| formula | system | functional | remark | bond-averaged Cl-Si ICOHP for added Cl atoms with Si coordination number 1 [eV] | average covalent bond order ICOBI between Cl and Si for newly added Cl bonded to 1 Si |
|---|---|---|---|---|---|
| Si(100)-(2×1), with one H on each dimer atom, after adsorbing 2.5 HCl per nm² | 1.18 nm² cell | r²SCAN+rVV10 | a rebuilt layer, which a real surface needn't reach; from a provisional projection | -7.04 | 0.89 |
| reconstruction of the clean β-phase Si$_3$N$_4$ (0001) face, with 2.7 N removed per nm² and 3 Cl put in place of each | 1.50 nm² cell | r²SCAN+rVV10 | a rebuilt layer, which a real surface needn't reach; from a provisional projection | -7.94 | 0.90 |
| initially bare Si0.5Ge0.5(100), with buckled dimers (p(2×2)), after adsorbing 6.5 HCl per nm² | 1.23 nm² cell | r²SCAN+rVV10 | a rebuilt layer, which a real surface needn't reach; from a provisional projection; one random arrangement of the alloy | -7.23 | 0.89 |
| rearranged configuration of a-SiO$_2$ with surface OH after HCl adsorption at 4.1 molecules/nm² | 1.45 nm² cell | r²SCAN+rVV10 | a rebuilt layer, which a real surface needn't reach; from a provisional projection; one patch of a glass that a learned potential made | -8.09 | 0.91 |